First-principles data

compound	case	functional	remark	binding energy (positive if bound) relative to interstitial F 4.8 Å into the 4H-SiC (Fermi level at the VBM of 4H-SiC) [eV]
complex of added fluorine and a trivalent silicon center (back-bonded to three C) near the interface in Al2O3-covered 4H-SiC(0001)	0.9 Å into the 4H-SiC from interface 1, the Si face, (0001), of 4H-SiC against Al2O3	r²SCAN	one site in one model; the site was built around H, so may be tight; a lower structure may be missing; not checked against measurements	5.87